HSE06 on r2SCAN geometries gives an O atom (bonded to 1 In, 1 Ga and 1 Zn; 3.88 Å from the defect) at an O vacancy holding one H (charge +1; as H on metal; the missing O was bonded to 2 In, 1 Ga and 1 Zn; nearest metals In at 2.0 Å, Zn at 2.1 Å, Ga at 2.2 Å, In at 2.8 Å and Zn at 3.2 Å) in InGaZnO$_{4}$ in the amorphous state (remark: such values missed their lab check; a learned potential made the glass) a quadrupole coupling C_Q of ¹⁷O of 5.72 MHz.